PET-MAD-S 1.6 (machine-learned potential) run on Bi1 Hf2 [I4/mmm] (remark: without LO-TO splitting) finished: maximum zone-center phonon frequency (no LO-TO splitting) = 166 cm^-1